amorphous phase of In-Ga-Zn-O with 1:1:4 cation stoichiometry, Ga atom (bonded to 4 O at 1.81 to 1.98 Å), no defects, quench #2
functional: LAK on r²SCAN geometries
remark: such values missed their lab check; a learned potential made the glass; the sign means little, as η is near 1
NQCC C_Q for Ga-71: -23.7 MHz

a-SiO₂ surface with OH coverage of 4.1 nm⁻², etch step (*O)2SiF2 + H(g) → (*O)SiF2• + *OH (H• breaking the Si-O back bond, from the O side; once the site has reacted with 1 HF), site starting with two Si–F bonds (1.57, 1.58 Å) and two Si–O bonds (1.60, 1.61 Å) on one Si, rupture of the 1.61 Å bond, 1.45 nm² per cell
functional: r²SCAN+rVV10
remark: one patch of a glass that a learned potential made; one site of one small amorphous model; the surface is metastable, as it has a lower form
O-H distance at the transition state (a bond that the reaction forms): 1.24 Å
scissile Si–O bond length in the transition structure: 1.82 Å
lower limit of the transition-state imaginary vibrational frequency: 1074 cm-1

reaction of H₃PO₄ with In(OH)₂(H₂O)–OIn(OH)₂(H₂O) (model compound for In₂O₃) that cleaves the In–O linkage in aqueous solution, 3 additional explicit water molecules, 1 M etchant, pathway in which the metal first binds the incoming group
functional: ωB97M-V/C-PCM//B3LYP-D4
remark: this method missed its lab check; includes the metal's uptake of water; the metal may hold too few waters; forms with a further bridge, which can be much lower, were left out
ΔG(separated reactants → reactant complex) at 25 °C: -80.5 kJ/mol
ΔG‡(TS1) vs. separated reactants (In–O formation, 25 °C): -66.4 kJ/mol
ΔG of the first intermediate (bond unbroken, new non-aqua ligand on the metal) vs. separated reactants at 25 °C: -72.0 kJ/mol
Gibbs energy of the 2nd intermediate with respect to the infinitely separated reactants at 25 °C (bond retained, new group other than water coordinated to the metal): -99.1 kJ/mol
TS3 free energy referenced to the free reactants (In-O bond making, 25 °C): -98.2 kJ/mol
Gibbs energy ΔG at 25 °C of the third intermediate referenced to the separated reactants (uncleaved bond, new ligand other than water at the metal centre): -118.0 kJ/mol

5-cation-layer free-standing (111) slab of cubic P4̄3m HfO₂, adsorbates: none, symmetry: constrained
functional: LDA on r²SCAN+rVV10 geometries
remark: not checked against measurements; keeps its phase only while its symmetry is held
surface energy per unit area (mean of both faces): 1.42 J m⁻²
ΔE_tot w.r.t. the bulk P21/c phase: 522.0 meV per cation
size of the vacuum-level shift from one face to the other: 0.05 eV

reaction Cu(acac)2* → Cu(acac)* + acac* on Al-terminated θ-CuAl2(001) precovered with 1.6 acac per nm², 1.83 nm² cell, acac: acetylacetonate
functional: harmonic transition-state theory on optB88-vdW//rev-vdW-DF2
remark: the same calculation in rev-vdW-DF2 missed its lab check on clean surfaces' barriers; the barrier may be far too high, as the path may not begin at the reactant's lowest pose; the saddle has no imaginary mode on a rigid slab; the surface itself rearranges; may be too fast, as any rise to the separated fragments isn't counted
log10 of the reactive sticking probability at 300 °C, assuming no blocking by the layer: 0.0

Al₂O₃ layer on the (0001) surface of GaN, O atom (bonded to 3 Al at 1.77 to 1.84 Å; 3.3 Å into the amorphous Al2O3 from the interface at the N face (000-1) of GaN) in a stack
functional: HSE06
remark: one small model of the interface; the glass has partly ordered
IAO partial charge on O in the ground state: -0.91 e

a-Ga-Zn-O (cation ratio Ga:Zn = 1:5), O atom (bonded to 2 Ga and 1 Zn; 3.10 Å from the defect) at an O vacancy holding one H (charge -1; as H on metal; the missing O was bonded to 1 Ga and 2 Zn; nearest metals Zn at 1.8 Å, Zn at 2.1 Å, Zn at 2.7 Å, Zn at 2.7 Å and Ga at 2.9 Å)
functional: r2SCAN
remark: such values missed their lab check; a learned potential made the glass; metals trap two of the electrons, and in HSE06 such forms are almost never as stable as charge +1
¹⁷O NMR quadrupolar coupling parameter C_Q: 4.54 MHz
quadrupolar asymmetry parameter ηQ: 0.34

the gas-phase dissociation RhMe3⁺ → RhMe2 + CH3⁺
functional: ωB97M-V//ωB97X-D3(BJ)
remark: not checked against measurements
dissociation energy (T = 0 K): 4.21 eV

interstitial O at the coincidence interface of Pnma NiSi(010) with two sheets of graphene, most stable site, one solute atom per 1.13 nm², matched at 4:21 surface cells, rotated by 12.6°, graphene strained by 2.4% and 1%
functional: r²SCAN+rVV10
remark: an idealized interface, with no sites tried inside the graphene
r_min(O–Si) measured from the solute: 1.68 Å
Bader charge of the oxygen solute: -1.67 e
site volume of the O solute from Voronoi tessellation: 15.6 Å3

initially bare TiN(100), then modified (N replaced by 3 Cl: 1.4 per nm²), recoil ejection of Cl from the surface, primary knock-on atom Cl, 0.95 Å deeper than the outermost atom, 4 Cl–Ti bonds to the slab, directed along the normal toward vacuum, 0.71 nm² cell, 0 K
functional: r²SCAN molecular dynamics
remark: not checked against measurements; the fragment may still share charge with the slab where its flight was stopped
residual outward Ek of escaped Cl (est., E_recoil = 4.784 eV): 0.07 eV

(111) surface of iridium with 25% of its fcc hollows occupied by oxygen in a 2×2 superstructure, C atom (in CO; bonded to O, and to 3 Ir of the surface) of reacted Mo(CO)6 (split into C5MoO5 (on Ir and O) and CO (on Ir)), adsorbate coverage of 0.98 per nm²
functional: RPBE ΔSCF on r²SCAN+rVV10 geometries
remark: not checked against measurements; other products may be lower
chemical shift ΔEb of the C 1s photoelectron line after adding the work function of the surface without adsorbates, taking C attached to O and Mo in gas-phase Mo hexacarbonyl as zero: -2.15 eV

bulk crystalline CuCl₂ (C2/m), etch reaction CuCl2(s) + PMe3(g) → CuCl2(PMe3)(g)
functional: HSE06-D3(BJ)//r²SCAN+rVV10
remark: only r2SCAN+rVV10 has a lab check's verdict
ΔE_overall per atom removed: 0.21 eV